Crystal & Space group & System & Functional & Average electron effective mass [m0] \\
\hline
WSi2O6 & C222 & - & r2SCAN meta-GGA & 1.40 \\
double perovskite Cs2AgInF6 & - & [001] axis strained uniaxially by +3% & GLLB-SC & 0.50 \\
Cd3S2Se & Cm & -1.5% biaxial strain in the (100) plane & DFT (PBEsol) & 0.09 \\
BaPbTi2O6 & Amm2 & lattice parameters set to BaPbSn2O6 values & DFT (PBEsol) & 1.25 \\